[HSE06+D3(BJ)] willemite-II silicon nitride [I-43d], Ga_Si center, x_Ga = 8.33%: theoretical largest spacing between adjacent energy levels near the Fermi level = 5.146 eV, theoretical energy gap between occupied and unoccupied states = 0.000 eV; vs lab value: undoped Si3N4 (amorphous): band gap = 5.0 eV (298 K)
[r2SCAN+D3(BJ)-ATM] (10-10) hexagonal indium(III) nitride surface, 6.1 Å slab: specific surface energy = 1.49 J/m^2
[PET-OMat-S (machine-learned potential)] (10-10) SSe3Sr4 surface [R-3m], 6.3 Å slab: specific surface energy = 0.83 J/m^2
[HSE06 hybrid DFT] (001) zirconium titanate surface [P2/c], 12.7 Å slab: electron affinity = 3.27 eV